Computed values

Formula, Symmetry, Case, Theory, Remark, ΔEf [eV]
monoclinic ordered In0.6Al0.4Sb, "Cm, #8", "neutral indium-on-antimony antisite (In_Sb) (site 3 of 3), vs. pure elements, 30 atoms/cell", r2SCAN, -, 1.97
cubic HfInRhRu, "F-43m, #216", "neutral ruthenium-on-hafnium antisite (Ru_Hf), vs. pure elements, 32 atoms/cell", HSE06, doubtful: it includes the strain energy of another functional's geometry, 4.19
Mg2Ni3Si Laves phase, -, "neutral nickel-on-silicon antisite (Ni_Si), vs. pure elements, 24 atoms/cell", BLYP, doubtful: it includes the strain energy of another functional's geometry, 1.12
orthorhombic Al5As7Ga2, "Imm2, #44", "neutral interstitial oxygen atom (O_i), vs. pure elements, 28 atoms/cell", PBEsol, -, -1.72
monoclinic PtRu6, "C2/m, #12", "neutral interstitial carbon atom (C_i), 35-site supercell, μ_Ru at the Ru-rich limit", HSE06, doubtful: it includes the strain energy of another functional's geometry, -0.17
hexagonal CuNiP2Sr2, "P-6m2, #187", "neutral phosphorus interstitial (P_i), vs. pure elements, 24 atoms/cell", r2SCAN+SOC, -, 0.71
monoclinic Bi4In5Sn2, "P2/m, #10", "neutral indium vacancy defect (Vac_In) (site 2 of 3), vs. pure elements, 33 atoms/cell", r2SCAN, doubtful: it includes the strain energy of another functional's geometry, -0.23
monoclinic Ge3Si11, "Cm, #8", "neutral silicon vacancy defect (Vac_Si) (site 2 of 11), 28-site supercell, μ_Si at the Si-rich limit", LDA, doubtful: it includes the strain energy of another functional's geometry, 3.65
LuNi4Cd, F-43m, "neutral Ni-on-Cd antisite, 24-atom cell, from the pure elements", r2SCAN, -, 0.91
MgScNi4, F-43m, "neutral Sc-on-Ni antisite, 24-atom cell, from the pure elements", SevenNet-0 (machine-learned potential), -, 0.71
cubic CoRhTaZn, "F-43m, #216", "neutral zinc vacancy defect (Vac_Zn), vs. pure elements, 32 atoms/cell", r2SCAN, -, 2.49
HfRh2Co, P4/mmm, "neutral Rh-on-Hf antisite, 32-atom cell, from the pure elements", r2SCAN+rVV10, doubtful: it includes the strain energy of another functional's geometry, 3.41
tetragonal AlCo2Mo, "P4/mmm, #123", "neutral interstitial carbon atom (C_i), vs. pure elements, 32 atoms/cell", HSE06, doubtful: it includes the strain energy of another functional's geometry, 0.23
rhombohedral Au2Ba6PPt, "R3, #146", "neutral gold-on-phosphorus antisite (Au_P), vs. pure elements, 40 atoms/cell", r2SCAN+D3(BJ)-ATM, -, 0.81
orthorhombic Al2As3In2N, "Amm2, #38", "neutral arsenic vacancy defect (Vac_As) (site 2 of 2), vs. pure elements, 32 atoms/cell", MS1, doubtful: it includes the strain energy of another functional's geometry, 0.99
LaYGa2, P4/mmm, "neutral Y-on-Ga antisite, 32-atom cell, from the pure elements", r2SCAN, -, 1.79